Compound & Symmetry & Case & Functional & Remark & Result & experimental value \\
\hline
TiRh3 & Pm-3m, #221 & - & r2SCAN & - & lattice constant a 3.820 Å; mass per unit volume 10.62 g/cm³; mean NN distance 2.701 Å; shortest interatomic contact 2.701 Å & a = 3.823 Å (73 to 80 at% Rh, annealed 1500 C), density 10.51 g/cm³ \\
TiBiSe2 & P-6m2, #187 & (11-20) facet, film thickness 5.2 Å & r2SCAN & - & work function Φ 4.45 eV & - \\
SrTeO4 & - & (100) slab, ~8 Å thick, outermost O replaced by Se & PBEsol & - & mean NN distance 2.084 Å; distance between the outermost atomic planes 9.322 Å; first-neighbor distance from a substitutional site to the film's host atoms 2.735 Å & - \\
ZrNi2Si2 & P4/nmm, #129 & - & OFR2 & doubtful: it includes the strain energy of another functional's geometry & formation enthalpy -0.81 eV per atom & - \\
ScSbSe & - & (110) slab, thickness ≈ 11 Å, indices referred to the ordered cell, Al substituted for the outermost Sc & PBEsol & - & mean NN distance 2.662 Å; distance between the outermost atomic planes 8.347 Å; first-neighbor distance from a substitutional site to the film's host atoms 2.481 Å & - \\
ScGe2 & Cmcm, #63 & - & r2SCAN & - & volume per atom 18.4 A^3/atom & - \\
CaMg4Au2 & P42/mnm, #136 & neutral Mg vacancy defect, periodic cell with 28 atoms & HSE06 & - & electronic DOS in a window of about ±0.4 eV centered on the Fermi energy 0.349 states/eV per atom & - \\
Al2B5N7 & R3m, #160 & Zn incorporated on the B sublattice (site 2 of 5), 5% Zn doping & HSE06 & - & theoretical width of the largest electronic gap close to EF 2.956 eV; theoretical energy gap between occupied and unoccupied states 0.000 eV; net magnetic moment of the simulation cell (spin only) 1 μB; maximum site-projected spin moment 0.208 μB & - \\
NaO2 & Pa-3 & (110) surface, 7.7 Å film & r²SCAN+D4 & - & ionization energy 4.07 eV & - \\
Hf6VAs2 & P31m, #157 & - & optB88-vdW & - & electronic DOS in a window of about ±0.4 eV centered on the Fermi energy 0.760 states/eV per atom & - \\
ordered Hf0.5Ti0.5Te2 & P2/m, #10 & Bi incorporated on the Hf sublattice, 1 of 4 replaced & HSE06+D3(BJ) & - & electronic DOS in a window of about ±0.4 eV centered on the Fermi energy 0.189 states/eV per atom & - \\
SnS2 & I-42d, #122 & (110) facet, film thickness 6.1 Å & PBEsol & - & electron affinity 5.36 eV & SnS2 (P-3m1): electron affinity 4.2 eV \\
MgSc2O & R3m & (11-20) surface, 9.6 Å film & r²SCAN+D3(BJ) & - & surface energy σ 1.39 J/m2 & - \\
B20 CrGe & P213 & - & PBEsol & - & lattice constant a 4.700 Å; mass per unit volume 7.971 g/cm³; mean NN distance 2.379 Å; shortest interatomic contact 2.379 Å & a = 4.789 Å (FeSi type (B20)) \\
Hf2Mn3Fe & P63/mmc, #194 & (10-10) facet, film thickness 12.5 Å & r²SCAN+rVV10 & - & theoretical band gap 0.00 eV & - \\
SrBi2Al2O7 & R32 & Ge substituting for Al, 1 in 8 & PBEsol+D3 & doubtful: it includes the strain energy of another functional's geometry & substitution energy 4.44 eV & - \\